DFT results

AlCuF6 (space group R-3, #148) by r2SCAN meta-GGA => formation energy -2.73 eV/atom
Eu2Pt2In (space group C2/c) by r2SCAN meta-GGA => formation energy -1.00 eV/atom
Sn4Ag2Sr3 (space group C2/m, #12) by r2SCAN meta-GGA => formation energy -0.56 eV/atom
NpMgK2Se4 (space group P2/m, #10) by r2SCAN+rVV10 => formation energy -1.58 eV/atom
V3CoIr6 (space group P21/m) by r2SCAN meta-GGA => formation energy -0.46 eV/atom
AuPt4Sc5 (space group P4/mmm, #123) by r2SCAN meta-GGA => formation energy -1.22 eV/atom
AgTe2O6 (space group P-31m, #162) by r2SCAN meta-GGA => formation energy -0.77 eV/atom
CuCoHf6 (space group I4/mmm, #139) by r2SCAN meta-GGA => formation energy -0.11 eV/atom
Fe4ZrSb (space group F-43m, #216) by r2SCAN meta-GGA => formation energy -0.14 eV/atom
IrSrO3 (space group P6_3/mmc, #194) by r2SCAN meta-GGA => formation energy -1.74 eV/atom
Fr2GeOS2 (space group C2/m, #12) by r2SCAN+rVV10 => formation energy -1.40 eV/atom
Nb2Cs3Se11 (space group P2_1/c, #14) by r2SCAN+rVV10 => formation energy -0.93 eV/atom